Simulation summary

OsHfP in P31m, no. 157, Va_{Os}⁰ defect, 27-atom cell; MS2; mean density of states in a window of roughly ±0.4 eV centred on EF 0.411 states/eV per atom
Sn₄CuAu₂Co in P3m1, no. 156, Cu_{Au}⁰ defect (next to 1 Au, 1 Cu and 6 Sn), 32-atom cell; r²SCAN; mean density of states in a window of roughly ±0.4 eV centred on EF 0.452 states/eV per atom
Al₅Ru₆Nb in C2/m, no. 12, Pb_{Al} defect (site 3 of 3), 1 in 10; r²SCAN; mean density of states in a window of roughly ±0.4 eV centred on EF 0.574 states/eV per atom
Cu₃V₄YO₁₂ in Im-3, no. 204, Va_{Cu}⁰ defect, 40-atom cell; r2SCAN+D3(BJ) (remark: doubtful); mean density of states in a window of roughly ±0.4 eV centred on EF 0.286 states/eV per atom; spin polarization near the Fermi level 96.79 %; total spin magnetic moment of the cell 3 μB; highest spin moment of any atom 0.771 μB
Ge₂S₂SeTe in Pm, no. 6; TM; mean density of states in a window of roughly ±0.4 eV centred on EF 0.271 states/eV per atom
titanium monoxide in Pm, no. 6, N_{O} defect (site 1 of 9), 1 in 18; LDA; mean density of states in a window of roughly ±0.4 eV centred on EF 0.206 states/eV per atom
Ru2Al3 in I4/mmm, Bi substituting for Ru, 1 in 10; WC (remark: doubtful: the average over energy may be far from the value at the Fermi level itself, and can even change the other way); mean density of states in a window of roughly ±0.4 eV centred on EF 0.304 states/eV per atom
Al₄AgNi₃ in P4/mmm, no. 123, Fe_{Ni} defect (site 1 of 2), 1 in 12; GAM; mean density of states in a window of roughly ±0.4 eV centred on EF 0.376 states/eV per atom; spin polarization near the Fermi level -3.62 %; total spin magnetic moment of the cell 1.776 μB; highest spin moment of any atom 1.683 μB